{"formula": "the reaction Mo(C6H6)2(g) + 24 H2O(g) → Mo(s) + 12 CO2(g) + 30 H2(g)", "xc": "r²SCAN+rVV10//rev-vdW-DF2", "remark": "this method missed its lab check, putting depositions too far uphill", "ΔE_elec of reaction [eV]": 11.88, "reaction Gibbs energy at 200 °C with all gaseous species at partial pressures of 1 bar [eV]": -1.96, "reaction Gibbs energy at 300 °C with all gaseous species at partial pressures of 1 bar [eV]": -3.76, "reaction Gibbs energy at 400 °C with all gaseous species at partial pressures of 1 bar [eV]": -5.65}
{"formula": "reaction 1/2 [RuF5]2(g) + 5/2 HCOOH(g) → Ru(s) + 5/2 CO2(g) + 5 HF(g)", "xc": "RPBE//rev-vdW-DF2", "remark": "this method missed its lab check, putting depositions too far uphill", "ΔE_elec of reaction [eV]": -3.83, "reaction Gibbs energy at 200 °C with all gaseous species at partial pressures of 1 bar [eV]": -6.85, "reaction Gibbs energy at 300 °C with all gaseous species at partial pressures of 1 bar [eV]": -7.43, "reaction Gibbs energy at 400 °C with all gaseous species at partial pressures of 1 bar [eV]": -8.02}